Calculated properties

Compound; Space group; Case; Method; Result
molybdenum selenide MoSe2; -; sheet, +1% uniaxial strain along a shortest lattice vector; DFT-PBE; "energy relative to the unstrained cell 0.893 meV/atom; uniaxial stress, positive in tension 0.990 N/m"
cubic strontium magnesium tungsten oxide Sr2MgWO6; Fm-3m; -; DFT-PBE; bulk modulus 130 GPa
Bi2 S1 Se1 Te1; -; sheet, -1.5% biaxial strain in its plane; DFT-r2SCAN; "energy relative to the unstrained cell 3.812 meV/atom; mean in-plane stress, positive in tension -1.369 N/m"
tetragonal strontium oxide SrO2; I4/mmm; -; HSE06@PBE; theoretical band gap 4.88 eV
orthorhombic lanthanum lead niobium oxide LaPb2NbO6; Amm2; +0.75% biaxial strain in the (001) plane; DFT-PBE; "lattice constant a 8.106 Å; lattice constant b 6.624 Å; lattice constant c 6.988 Å; density 6.569 g/cm³; mean distance to the nearest neighbour 2.088 Å; shortest distance from O to its first shell of neighbours 1.822 Å"
rhombohedral Mg3 O8 Si2 Zn1; R-3m; -; DFT-PBEsol; theoretical band gap 3.61 eV
rhombohedral lithium niobium nitride LiNbN2; R-3m; -; DFT-r2SCAN; "density 5.117 g/cm³; mean distance to the nearest neighbour 2.140 Å; lattice constant a 3.084 Å; lattice constant c 15.11 Å; mean distance from the Li site to its 6 nearest neighbours 2.273 Å"
monoclinic indium gallium aluminum nitride InGaAlN3; Cm; -; WC; mean electron mass 0.16 m_e